Simulation summary

compound, system, method, remark, Fermi contact hyperfine parameter a of ¹¹⁵In [MHz], ¹¹⁵In anisotropic HF coupling A_aniso (A∥ = A_iso + 2A_aniso) [MHz]
bixbyite indium(III) oxide, "substitutional gallium impurity at the indium site paired with a substitutional gallium impurity at the indium site, charge +1, spin 1/2, on the In site with 6 O at a mean 2.18 Å and the In site with 6 O at a mean 2.19 Å, about C1 symmetry, nucleus: In with 6 O at 2.13 to 2.27 Å, 4.78 Å from the atom with the most spin", DD-PBE0 on HSE06 geometries, the isotropic part lacks core polarization, -35.9, 1.59